Calculated properties

BeSiS3 [C2221] (temperature: 300) was studied in r2SCAN meta-GGA, where its lattice thermal conductivity along the c axis at 300 K (BTE, r2SCAN) equals 27.30 W m⁻¹ K⁻¹.
Pd$_3$Pt$_5$Se$_8$ [No. 81] (temperature: 300, grain: 50) was studied in r2SCAN meta-GGA, where its lattice thermal conductivity along the c axis at 300 K (BTE, r2SCAN) equals 11.14 W m⁻¹ K⁻¹ and its r2SCAN lattice thermal conductivity for 50 nm grains normalized to the bulk value at 300 K equals 30 %.
Nb$_8$InSb(0001) [No. 166] was studied in r2SCAN meta-GGA, where its E$_{vac}$ − E$_F$ equals 4.19 eV.
Within Boltzmann equation in r2SCAN, HgZn$_2$Sb$_3$ [No. 14] is found to have a fractional contribution of intermode tunnelling to κ$_{ph}$ at T = 300 K from the phonon Boltzmann equation in r2SCAN of 20.26 % and a mean ratio of phonon line width to phonon frequency at 300 K (DFT-BTE, r2SCAN) of 5.10 %.